{"compound": "TcWAu8Sb6F48", "space_group": "P-1", "method": "r2SCAN+rVV10", "volume [Å³/atom]": 14.8}
{"compound": "gallium tantalate", "space_group": "I41md", "method": "PBE0", "calculated least direct gap [eV]": 4.84, "density [g/cm³]": 8.04, "energy above competing phases [meV/atom]": 44}
{"compound": "Bi2Tl", "space_group": "P6/mmm", "method": "r2SCAN+rVV10", "density [g/cm³]": 11.03, "energy above competing phases [meV/atom]": 17, "cohesive energy [eV/atom]": 2.48, "states at Fermi level [per eV per atom]": 0.46}
{"compound": "Zr4Mg2Tb2NaB10", "space_group": "P-3m1", "method": "r2SCAN+rVV10", "formation energy [eV/atom]": -0.77}
{"compound": "Ba3KSb2BO3", "space_group": "P-6m2", "method": "HSE06", "formation energy [eV/atom]": -1.98}
{"compound": "half-Heusler SnAuY", "space_group": "F-43m", "method": "r²SCAN", "density [g/cm³]": 8.95, "energy above competing phases [meV/atom]": -175, "cohesive energy [eV/atom]": 4.54}
{"compound": "Ti8PbSi15O48", "space_group": "P1", "method": "r2SCANh", "volume [Å³/atom]": 11.8}
{"compound": "BPH", "space_group": "P-3m1", "method": "HSE06", "calculated band gap [eV]": 3.45}